First-principles data

compound  space group  system  theory  remark  surface energy [J m⁻²]
wurtzite InN (101̄0) surface  -  9.2 Å film  r²SCAN  -  1.4
CdZn₄Se₄Te (100) surface  I4̄m2, #119  4.1 Å film  PBEsol  -  0.3
SrPd₂Si₂ (100) surface  I4/mmm, #139  4.3 Å film  r²SCAN  -  1.1
YbGa (110) surface  Pm3̄m, #221  12.4 Å film  HSE06  doubtful: it includes the strain energy of another functional's geometry  0.8